DFT results

Q: What does PBE0-D3(BJ)/SMD//B3LYP-D4 give for the aqueous-phase scission of the Si-C linkage by H3PO4 in the Si(OSiH3)2(OH)-CH3 cluster representing a low-κ SiCOH dielectric (3 further explicit waters, etchant at 1 mol/L, a second alternative to the lowest path found, dissociative path) (remark: this method missed its lab check; rough, as a constrained structure stands in for a saddle)?
A: The ΔG‡ at 25 °C (maximum rise in G from the reactants or any prior minimum) is 187.5 kJ/mol.

Task: estimate the ωB97M-V/SMD//B3LYP-D4 result for aqueous Si–N bond breaking in Si(NH2)(OH)2–N(SiH3)2 (model cluster for silicon nitride) by the HO2⁻ ion without breaking its O–O bond (3 extra explicit H2O, [etchant] = 1 M, associative pathway) (remark: this method missed its lab check; ωB97M-V's Si-N barriers are far below those from measured etch rates).
Answer: ΔG‡ at 25 °C (maximum rise in G from the reactants or any prior minimum) 53.9 kJ/mol, decadic logarithm of the Eyring–Polanyi rate per bond in s⁻¹ at 25 °C with etchant at 1 mol dm⁻³ 3.3 and decimal logarithm of the second-order Eyring rate coefficient per bond in dm³ mol⁻¹ s⁻¹ at 25 °C and infinite dilution 5.4

Q: What does LC-ωPBE-D3(BJ)/SMD//B3LYP-D4 give for the Si–N bond-breaking reaction between HF and Si(NH2)2(OH)-NHSiH3 (silicon nitride in the cluster approximation) under aqueous conditions (explicit solvation by 2 further H2O, 1 mol dm⁻³ etchant, associative mechanism as an alternative to the lowest route found) (remark: this method missed its lab check; ωB97M-V's Si-N barriers are far below those from measured etch rates)?
A: The ΔG‡ at 25 °C (maximum rise in G from the reactants or any prior minimum) is 66.9 kJ/mol.

Task: estimate the ωB97M-V/SMD//B3LYP-D4 result for cleavage of the Si–C bond of Si(OSiH3)2(OH)–CH3, a molecular model of a low-κ organosilicate dielectric, by a pair of HF molecules in water (3 more waters included explicitly, 1 mol dm⁻³ etchant with its components already associated, proceeds associatively, not by the lowest path found) (remark: this method missed its lab check).
Answer: ΔG‡ at 25 °C (maximum rise in G from the reactants or any prior minimum) 181.1 kJ/mol

Q: What does PBE0-D3(BJ)/SMD//B3LYP-D4 give for the aqueous cleavage of the Si-Ge bond of SiF3-Ge(GeH3)3 (a cluster model of SiGe) by HF2⁻ (3 further explicit waters, etchant at 1 mol/L, associative path) (remark: this method missed its lab check; rough, as its top isn't a saddle; ωB97M-V's barriers for Ge and SiGe are far above those from measured etch rates)?
A: The ΔG‡ at 25 °C (maximum rise in G from the reactants or any prior minimum) is 35.0 kJ/mol and the decadic logarithm of the Eyring–Polanyi rate per bond in s⁻¹ at 25 °C with etchant at 1 mol dm⁻³ is 6.7.

Task: estimate the LC-ωPBE-D3(BJ)/SMD//B3LYP-D4 result for Ti–O bond cleavage in Ti(OH)2F-OTi(OH)3 (a cluster model of TiO2) by H3PO4 in aqueous solution (plus 3 explicit H2O, etchant conc. 1 M, route beginning with attachment of the incoming group to the metal) (remark: this method missed its lab check; the vibrations don't confirm a saddle; the metal has fewer neighbors than in many solids, so may react far more easily than its film; the metal may hold too few waters; ωB97M-V's barriers on metals are below measured ones; forms with a further bridge, which can be much lower, were left out).
Answer: ΔG‡ at 25 °C (maximum rise in G from the reactants or any prior minimum) 49.1 kJ/mol

Task: estimate the ωB97M-V/SMD//B3LYP-D4 result for the aqueous oxidation of the Si-P bond of Si(OH)3-PH2 (a cluster model of phosphorus-doped silicon) by H2O2 (extra explicit H2O: 3, etchant: 1 mol/L, reaction type: multistep oxidation) (remark: this method missed its lab check; a lower path may exist).
Answer: ΔG‡ at 25 °C (maximum rise in G from the reactants or any prior minimum) 113.8 kJ/mol, decadic logarithm of the Eyring–Polanyi rate per bond in s⁻¹ at 25 °C with etchant at 1 mol dm⁻³ -7.1 and decimal logarithm of the second-order Eyring rate coefficient per bond in dm³ mol⁻¹ s⁻¹ at 25 °C and infinite dilution -7.1

Q: What does ωB97M-V/C-PCM//B3LYP-D4 give for the aqueous cleavage of the Si-O bond of Si(OH)3-OSi(OH)3 (a cluster model of SiO2) by H3PO4 with H3O⁺ (3 further explicit waters, etchant at 1 mol/L, its parts already together, associative path) (remark: this method missed its lab check)?
A: The ΔG‡ at 25 °C (maximum rise in G from the reactants or any prior minimum) is 77.6 kJ/mol and the log10 of the per-bond transition state theory rate in s⁻¹ at 25 °C with 1 M preformed etchant complex is -0.8.

Task: estimate the ωB97M-V/C-PCM//B3LYP-D4 result for the aqueous cleavage of the Si-O bond of Si(OSiH3)2(O⁻)-OSiH3 (a cluster model of SiO2 in an alkali) by acid hydrolysis with H3O⁺ (3 extra explicit H2O, [etchant] = 1 M, associative pathway) (remark: this method missed its lab check).
Answer: ΔG‡ at 25 °C (maximum rise in G from the reactants or any prior minimum) 70.1 kJ/mol and decadic logarithm of the Eyring–Polanyi rate per bond in s⁻¹ at 25 °C with etchant at 1 mol dm⁻³ 0.5

Q: What does ωB97M-V/SMD//B3LYP-D4 give for the OH⁻ + N(CH3)4⁺ cleavage of SiF3-H at its Si-H bond in water (1 M pre-complexed etchant, +3 explicit H2O, associative route) (remark: this method missed its lab check; another path, with a much lower barrier, may be taken instead)?
A: The ΔG‡ at 25 °C (maximum rise in G from the reactants or any prior minimum) is 101.0 kJ/mol and the log10 of the per-bond transition state theory rate in s⁻¹ at 25 °C with 1 M preformed etchant complex is -4.9.

Q: What does r2SCAN-D4/SMD//B3LYP-D4 give for the aqueous cleavage of the Al-P bond of AlCl2(H2O)-PH2 (a cluster model of AlP) by HF (3 further explicit waters, etchant at 1 mol/L, a path on which the metal first binds the new group) (remark: this method missed its lab check; the metal has fewer neighbors than in many solids, so may react far more easily than its film; the metal may hold too few waters; ωB97M-V's barriers on metals are below measured ones)?
A: The ΔG‡ at 25 °C (maximum rise in G from the reactants or any prior minimum) is 57.1 kJ/mol and the decadic logarithm of the Eyring–Polanyi rate per bond in s⁻¹ at 25 °C with etchant at 1 mol dm⁻³ is 2.8.

Q: What does PBE0-D3(BJ)/SMD//B3LYP-D4 give for oxidative attack by aqueous peroxyacetic acid on the Ge–H bond of the Ge model cluster Ge(GeH3)F2-H (extra explicit H2O: 3, etchant: 1 mol/L, reaction type: multistep oxidation) (remark: this method missed its lab check; ωB97M-V's barriers for Ge and SiGe are far above those from measured etch rates)?
A: The ΔG‡ at 25 °C (maximum rise in G from the reactants or any prior minimum) is 105.7 kJ/mol and the decadic logarithm of the Eyring–Polanyi rate per bond in s⁻¹ at 25 °C with etchant at 1 mol dm⁻³ is -5.7.

Task: estimate the PBE0-D3(BJ)/SMD//B3LYP-D4 result for the aqueous cleavage of the Ge-Ge bond of Ge(OGeH3)3-GeH3 (a cluster model of germanium under its native oxide) by F⁻ (3 extra explicit H2O, [etchant] = 1 M, associative pathway) (remark: this method missed its lab check; rough, as its top isn't a saddle; ωB97M-V's barriers for Ge and SiGe are far above those from measured etch rates).
Answer: ΔG‡ at 25 °C (maximum rise in G from the reactants or any prior minimum) 140.4 kJ/mol and decadic logarithm of the Eyring–Polanyi rate per bond in s⁻¹ at 25 °C with etchant at 1 mol dm⁻³ -11.8

Q: What does ωB97M-V/C-PCM//B3LYP-D4 give for the aqueous oxidation of the Si-C bond of Si(OH)2F-CH3 (a cluster model of a low-k organosilicate) by H2O2 with F⁻ (3 further explicit waters, etchant at 1 mol/L, its parts already together, multistep oxidation) (remark: this method missed its lab check; probably too high, as this functional overestimates saddles with a long O-O bond)?
A: The ΔG‡ at 25 °C (maximum rise in G from the reactants or any prior minimum) is 141.0 kJ/mol and the log10 of the per-bond transition state theory rate in s⁻¹ at 25 °C with 1 M preformed etchant complex is -11.9.

Q: What does PBE0-D3(BJ)/SMD//B3LYP-D4 give for Hf-O bond scission in HfF3-OSi(OH)3 (Hf silicate cluster model) by H2O2 in water without O-O bond cleavage (plus 3 explicit H2O, etchant conc. 1 M, route beginning with attachment of the incoming group to the metal) (remark: this method missed its lab check; B3LYP-D4 and ωB97M-V disagree, so the saddle may be misplaced; the metal has fewer neighbors than in many solids, so may react far more easily than its film; the metal may hold too few waters; ωB97M-V's barriers on metals are below measured ones; forms with a further bridge, which can be much lower, were left out)?
A: The ΔG‡ at 25 °C (maximum rise in G from the reactants or any prior minimum) is 46.9 kJ/mol and the decadic logarithm of the Eyring–Polanyi rate per bond in s⁻¹ at 25 °C with etchant at 1 mol dm⁻³ is 4.6.

Task: estimate the PBE0-D3(BJ)/SMD//B3LYP-D4 result for the aqueous cleavage of the Si-O bond of SiF-O at a bridgehead of the cage Si(OSiH2O)3SiH (a cluster model of SiO2) by F⁻ (explicit solvation by 3 further H2O, 1 mol dm⁻³ etchant, associative mechanism as an alternative to the lowest route found) (remark: this method missed its lab check).
Answer: ΔG‡ at 25 °C (maximum rise in G from the reactants or any prior minimum) 61.5 kJ/mol